Crystal & Symmetry & Case & Theory & Distance between the Si-C neighbours that the load stretches most (at 0% mean linear strain) [Å] & Distance between the Si-C neighbours that the load stretches most (at 0.8% mean linear strain) [Å] & Distance between the Si-C neighbours that the load stretches most (at 2% mean linear strain) [Å] & Distance between the Si-C neighbours that the load stretches most (at 4% mean linear strain) [Å] & Distance between the Si-C neighbours that the load stretches most (at 6% mean linear strain) [Å] & Distance between the Si-C neighbours that the load stretches most (at 8% mean linear strain) [Å] \\
\hline
C1 Si1 & P6$_{3}$mc & 4H, triaxial tension, σ$_{1}$ = σ$_{2}$ = σ$_{3}$ & DFT (r2SCAN) & 1.894 & 1.910 & 1.933 & 1.973 & 2.012 & 2.052 \\